Calculated properties

At the r2SCAN level, the O-site Cl dopant in amorphous InGaZnO (In/Ga/Zn = 2/1/1) (charge +1, as a chloride ion, with Cl bonded to In at 2.46 Å, In at 2.49 Å) (remark: a learned potential made the glass) shows a wavenumber of the highest harmonic normal mode of the defect in a frozen host of 355 cm⁻¹ and a Bader charge q_Bader of that Cl of -0.66 e.

According to DD-RSH-CAM, substitutional Co on the Ti site (Co_{Ti}) in lead zirconate titanate 50/50 (Pb2ZrTiO6) (space group #160) (remark: less sure for a partly filled d or f shell; this method missed its lab check) has a (-/3+) CTL above the VBM of 0.56 eV, a (-/3+) CTL below the CBM of 3.86 eV, a (2-/-) CTL above the VBM of 1.55 eV and a (2-/-) CTL below the CBM of 2.86 eV.

At the DD-r2SCAN level, the Na–Zr complex (Na_{i}–Zr_{Si}) in alpha-quartz silicon(IV) oxide (space group #154) (in its lowest form at each charge) (remark: not checked against measurements) shows a relaxation volume (charge state +1, electron reservoir at the VBM) of 36.8 Å3, a relaxation volume (charge state +1, electron reservoir at the CBM) of 57.4 Å3, a sensitivity of the defect formation energy to biaxial tensile strain in the (001) plane, charge state +1, electron chemical potential at the VBM of -185 meV/%, a strain derivative of the defect formation energy for uniaxial stress along [100] (tensile strain positive), charge state +1, EF at the VBM, minimum over defect orientations of -148 meV/% and an upper limit over orientations of the formation energy vs. tensile strain slope, uniaxial stress along [100], charge +1, Fermi energy at the valence band edge of -7 meV/%.

According to r2SCAN+rVV10, polar orthorhombic (Pca21) HfO2 with Y on 12.5% of the cation sites and compensating vacancies on 3.12% of the O sites (clamped to the polar phase's (001) plane at 0% biaxial strain, in its own lowest orientation, one quasi-random Hf28Y4O62 cell) (remark: not checked against measurements) has a minimum pseudocubic lattice parameter of 5.057 Å, an intermediate pseudocubic lattice parameter of 5.110 Å and a longest pseudocubic lattice parameter of 5.244 Å.

According to optB88-vdW//rev-vdW-DF2, the Mo(N(CH3)2)4* → Mo(N(CH3)2)3* + N(CH3)2* step on Si-covered Mo(321) (5.4 Si atoms per nm²) (1.67 nm² cell) (remark: the same calculation in rev-vdW-DF2 missed its lab check on clean surfaces' barriers; the barrier may be too high, as the path starts above the reactants' lowest state; only an estimate, as no saddle converged) has an activation barrier relative to the adsorbed reactant of 0.77 eV and a transition-state energy referenced to the vapor-phase reactant of -0.65 eV.

At the HSE06 level, substitutional Ru on the Ti site (Ru_{Ti}) in antiferrodistortive strontium titanium trioxide (charge +1, spin 3/2, about C1 symmetry) (remark: some of the distortion may be the host's own) shows a total spin population on the O atoms of 0.95 electrons, a total spin population on the Ru atoms of 2.02 electrons, a total spin population on the Sr atoms of 0.01 electrons and a total spin population on the Ti atoms of 0.01 electrons.

According to scalar-relativistic r2SCAN, an isolated system of one neutral hafnium atom and one neutral mercury atom (lowest electronic state found, the interaction energy over the bare nuclei's repulsion) (remark: not checked against measurements; lacks spin-orbit coupling, which matters here) has a Coulomb screening factor for atoms 1.1 Å apart of 0.00262, a Coulomb screening factor for atoms 1.2 Å apart of 0.00184, a Coulomb screening factor for atoms 1.3 Å apart of 0.00130, a Coulomb screening factor for atoms 1.4 Å apart of 0.000923, a Coulomb screening factor for atoms 1.5 Å apart of 0.000659 and a Coulomb screening factor for atoms 1.6 Å apart of 0.000472.

According to HSE06, the F–F complex (F_{O}–F_{O}) in disilicon dinitride oxide (Si2N2O) (space group #36) (charge -1, spin 1/2, about Cs symmetry, nucleus: N with 3 Si at 1.72 to 1.77 Å, 1.77 Å from the atom with the most spin, mean of 2 alike) (remark: this charge is never the stable one) has an isotropic part of the nitrogen-14 hyperfine tensor of 17.8 MHz, a ¹⁴N anisotropic hyperfine constant b (A∥ = a + 2b) of 1.68 MHz, a ¹⁴N quadrupole coupling constant e²qQ/h of -2.49 MHz, a ηQ of 0.23, a spin density integrated over the atom's Voronoi cell of 0.041 electrons and a s contribution to the site's PAW-sphere spin magnetisation of 0.006 electrons.